We ran r2SCAN's harmonic phonons on chalcopyrite MgSiP2 (space group I-42d) and found that its zero-point correction to E$_{g}$ from r2SCAN phonons, excluding lattice expansion is -83 meV and its electron–phonon band gap shift at 300 K from r2SCAN phonons, excluding thermal expansion is -136 meV.